A periodically ordered alloy containing 1 Mg_Si per 16 Si lattice sites in Si (elemental silicon) (Fd-3m) (Si$_{15}$Mg (F-43m), uncharged cell, pure shear stress on (111) along [11-2], other stresses zero) was studied in r2SCAN, where its normal strain ε$_n$ across the shear plane at γ = 42% equals -1.3 %.